Within transition-state theory on HSE06-D3(BJ)//r²SCAN+rVV10, tricarbonyl(trimethylenemethane)ruthenium adsorbed on a full inhibitor layer of 1,3-dimethylimidazol-2-ylidene (bound by IMe + H* → C5H9N2*; 0.7 per nm²) on a-SiO₂ (4.1 OH/nm²) (1.45 nm² of surface per supercell) (remark: not checked against measurements; one patch of a glass that a learned potential made; the slab has a lower form; with estimated vibrations) is found to have an Arrhenius activation energy of molecular desorption at 250 °C of 0.62 eV, a log10 of the molecular desorption rate constant in s⁻¹ at 150 °C of 10.2, a log10 of the molecular desorption rate constant in s⁻¹ at 250 °C of 11.6 and a log10 of the molecular desorption rate constant in s⁻¹ at 350 °C of 12.5.

Bis(2,4-dimethylpentadienyl)ruthenium adsorbed on a full inhibitor layer of acetylacetone (enol) (bound by Hacac + NH2* → C5H7O2* + NH3; 3.4 per nm²), less one molecule per cell, on a-Si₃N₄ surface bearing 4.3 NH₂ groups and 4.3 NH groups per nm² (1.16 nm² of surface per supercell) was studied in transition-state theory on r²SCAN+rVV10 (remark: not checked against measurements; one patch of a glass that a learned potential made; the slab has a lower form; with estimated vibrations), where its Arrhenius activation energy of molecular desorption at 250 °C equals 0.74 eV, its base-10 logarithm of the Arrhenius A factor for non-dissociative desorption in s⁻¹ at 250 °C equals 18.9, its log10 of the molecular desorption rate constant in s⁻¹ at 150 °C equals 10.1, its log10 of the molecular desorption rate constant in s⁻¹ at 250 °C equals 11.8 and its log10 of the molecular desorption rate constant in s⁻¹ at 350 °C equals 12.9.